At the HSE06 hybrid DFT level, NbTiZr<sub>2</sub>N<sub>4</sub> (No. 99) shows a theoretical E<sub>g</sub> of 0.0 eV. According to HSE06 hybrid DFT, a neutral Al vacancy (site 3 of 3) in La2CoAl8 (P4/mmm) (33-atom cell, from the pure elements) (remark: doubtful: it includes the strain energy of another functional's geometry) has an E<sub>form</sub> of 1.8 eV. According to DFT-LDA, the (110) surface of Li2CaBr4 (C2/m) (8.1 Å film) has an E<sub>vac</sub> − E<sub>VBM</sub> of 7.2 eV. According to GGA-PBEsol, a neutral Ru interstitial (Ru<sub>i</sub>) in Ru<sub>3</sub>TaB (No. 221) (40-atom supercell, elemental reference states) has an E<sub>form</sub> of 4.2 eV. According to GGA-PBEsol, an Au<sub>3</sub>Zr<sub>2</sub>Mg(110) slab (No. 123) (film 8.7 angstroms in thickness) has a work function Φ of 4.0 eV. At the HSE06 hybrid DFT level, a neutral Ge vacancy defect (Vac<sub>Ge</sub>) in WNbGeSi<sub>3</sub> (No. 99) (supercell of 24 atoms) shows a density of states within about 0.4 eV of the Fermi energy of 0.344 states/eV per atom. At the BLYP level, NiV<sub>2</sub>Ta (No. 40) (remark: doubtful: it includes the strain energy of another functional's geometry) shows a ΔH<sub>mix</sub> relative to Ta<sub>3</sub>Ni (Pm-3n) and V<sub>3</sub>Ni (Pm-3n) of 25.39 meV atom⁻¹. At the HISS level, a two-dimensional (2D) nanosheet of WNbS<sub>3</sub>Se (No. 6) (2L) shows a theoretical E<sub>g</sub> of 0.0 eV. At the GGA-PBEsol level, an Al<sub>5</sub>Co<sub>4</sub>Ir(110) slab (No. 123) (film 6.1 angstroms in thickness) shows a γ<sub>surf</sub> of 2.4 J/m^2. At the GFN1-xTB (tight binding) level, titanium monoxide (No. 6) shows a density of states within about 0.4 eV of the Fermi energy of 1.433 states/eV per atom. At the HSE06 hybrid DFT level, the (111) surface of L12 MnPd3 (Pm-3m) (11.1 Å film) (remark: doubtful: it includes the strain energy of another functional's geometry) shows a γ<sub>surf</sub> of 1.3 J/m^2. According to r2SCAN+SOC, Mo<sub>6</sub>Ta (No. 148) has a density of states within about 0.2 eV of the Fermi energy of 0.480 states/eV per atom.